First-principles data

TiO2 (titania) [P4_2/mnm], lattice fixed to that of SnO2
functional: HSE
calculated smallest valence-to-conduction band gap at the same k-point: 2.858 eV
experimental value: unstrained TiO2 (anatase, I41/amd): smallest direct gap = 3.5 eV

PbTiO3 (lead titanium oxide) [Amm2]
functional: HSE
calculated smallest valence-to-conduction band gap at the same k-point: 3.476 eV

cubic tungstic oxide
functional: HSE
calculated smallest valence-to-conduction band gap at the same k-point: 2.691 eV
experimental value: WO3 (P21/c): smallest direct gap = 3.5 eV (direct optical gap, photoelectrochemical)

PtPdS4, isolated sheet, under an in-plane biaxial strain of -3%
functional: PBE0@PBE
calculated smallest valence-to-conduction band gap at the same k-point: 2.694 eV